{"compound": "MgZn2-type TbRe₂", "method": "r2SCAN meta-GGA", "lowest volume plasmon energy Ep [eV]": 16.78}
{"compound": "monoclinic HfZr₅C₅", "space_group": "C2/m, No. 12", "method": "r2SCAN meta-GGA", "lowest volume plasmon energy Ep [eV]": 16.94, "hyperbolic window width [eV]": 0.00}
{"compound": "orthorhombic PdPt₂B", "space_group": "Cmcm, No. 63", "method": "r2SCAN meta-GGA", "lowest volume plasmon energy Ep [eV]": 20.17}
{"compound": "tetragonal ordered Ba₀.₅Ca₀.₅RhN", "space_group": "P4̄m2, No. 115", "method": "r2SCAN meta-GGA", "lowest volume plasmon energy Ep [eV]": 20.22, "VLT (10 nm film) [%]": 50}
{"compound": "hexagonal YbRu₃B₂", "space_group": "P6/mmm, No. 191", "method": "r2SCAN meta-GGA", "lowest volume plasmon energy Ep [eV]": 10.92, "hyperbolic window width [eV]": 0.11}
{"compound": "orthorhombic Rh₂ZrSi", "space_group": "Cmcm, No. 63", "method": "r2SCAN meta-GGA", "lowest volume plasmon energy Ep [eV]": 19.24, "hyperbolic window width [eV]": 0.00}
{"compound": "cubic YbCo₄P₁₂", "space_group": "Im3̄, No. 204", "method": "r2SCAN meta-GGA", "lowest volume plasmon energy Ep [eV]": 20.94}
{"compound": "tetragonal YPt₂Ge₂", "space_group": "P4/nmm, No. 129", "method": "r2SCAN meta-GGA", "lowest volume plasmon energy Ep [eV]": 16.73}